Computed values

## amorphous SiO2 film surface carrying 4.1 fluorine atoms per nm², etch step (*O)SiF3 + H(g) → *OH + SiF3(g) (H• breaking the last Si-O back bond, from the O side; once the site has reacted with 2 HF), Si site, starting bonds (Å): F 1.56, F 1.57, F 1.57, O 1.60, cell 1.45 nm²
r²SCAN+rVV10 results
remark: not checked against measurements; one patch of a glass that a learned potential made; one site of one small amorphous model; the surface is metastable, as it has a lower form
binding energy of the reactant on the surface before reaction (negative if bound): -0.09 eV
net reaction energy including product desorption, relative to the separated reactants: 0.98 eV

## Ge(111) whose top-layer Ge atoms each carry one Br, etch step (*Ge)3GeBr + HCl(g) → (*Ge)2GeBrCl + *GeH (HCl breaking the Ge-Ge back bond), in-plane supercell area: 1.25 nm2
RPBE//r²SCAN+rVV10 results
remark: not checked against measurements
binding energy of the reactant on the surface before reaction (negative if bound): 0.04 eV
ΔE from the separated reactants to the product: 2.59 eV